DFT results

crystal  symmetry  system  method  remark  result
LiMnCl3  R-3  -  hybrid DFT (HSE06)  with a line 90% as strong at 243 cm⁻¹  frequency of the strongest Raman line in HSE06 148 cm⁻¹
Ba2InO3I  P4/nmm  temperature: 600, bands: hse06, carriers: holes, doping: 19  AMSET without the carriers' screening of phonons (r²SCAN's bands fitted to HSE06's, without spin-orbit coupling)  -  Seebeck coefficient with 10¹⁹ holes per cm³ at 600 K by AMSET 470 μV/K; peak power factor with holes at 600 K by AMSET 2.4 μW/(cm K²); peak power factor with holes at 600 K by AMSET along the best axis 3.6 μW/(cm K²); ratio of the best axis's peak power factor with holes at 600 K by AMSET to the worst axis's at that doping 19.2; peak figure of merit with holes at 600 K for an assumed lattice 0.13
In3PtBa  #107  -  Ziman's formula (on r²SCAN's electron-phonon coupling, with PBEsol's spin-orbit correction)  -  rise of the phonon-limited resistivity with temperature at 300 K in r2SCAN, with any correction for spin-orbit coupling 0.342 % per K
BeMo  #63  -  DFT (r2SCAN)  -  shear modulus 167 GPa; Young's modulus 401 GPa
Cs2KCuF6  Fm-3m  -  r²SCAN+U  -  shear modulus 20 GPa; Young's modulus 53 GPa
Cu2HgGeTeS3  Cm  (010) surface  DFT (r2SCAN)  -  surface energy 0.40 J/m²
double perovskite NbAlSr2O6  -  -  r²SCANh, of the electrons alone, at long wavelengths  -  birefringence 0.000; refractive index 2.014
AlGa2AsSe3  #1  -  HSEsol  -  magnetic moment 0.00 μB per atom